Ag1 O5 P1 Ru1 (space group #26) / r2SCAN+rVV10 / largest local moment 0.37 Bohr magnetons / μ_0M 0.00 T / energy gain of the FM state over the most stable alternative spin configuration -23 meV per magnetic atom
As1 Co2 Ni2 Pd1 (space group #63) / r²SCAN / largest local moment 2.05 Bohr magnetons / μ_0M 0.70 T / absolute spin polarisation at the Fermi level 48 % / energy gain of the FM state over the most stable alternative spin configuration 5 meV per magnetic atom
Fe1 Hf1 Si3 (space group #20) / r²SCAN / largest local moment 0.59 Bohr magnetons / μ_0M 0.00 T / absolute spin polarisation at the Fermi level 0.00 % / energy gain of the FM state over the most stable alternative spin configuration -5 meV per magnetic atom
Bi2 Ca1 Cr2 (space group #51) / r²SCAN / largest local moment 3.25 Bohr magnetons / μ_0M 0.00 T / absolute spin polarisation at the Fermi level 0.00 %